Crystal; System; Theory; Remark; Electron affinity χ [eV]
Sb2STe2; two-dimensional crystal, strained +0.75% along both in-plane axes; DFT-PBEsol; doubtful; 4.1
SnO2; two-dimensional crystal; DFT-PBEsol; -; 5.6
WS2; two-dimensional crystal, strained +4% along both in-plane axes; DFT-PBEsol; -; 4.5
CuF2; two-dimensional crystal, at the lattice parameters of AgF2; DFT-HSE06; doubtful: this k-mesh is coarse for a metal; 5.5
ordered W0.5Mo0.5S2; two-dimensional crystal, strained -1.5% along both in-plane axes; TPSS; -; 4.0
PTeAsSe2; two-dimensional crystal; rev-vdW-DF2; doubtful; 4.8
Hg2SnBr6; two-dimensional crystal; DFT-HSE06; -; 4.6
WSe2; two-dimensional crystal; DFT-PBEsol; -; 3.5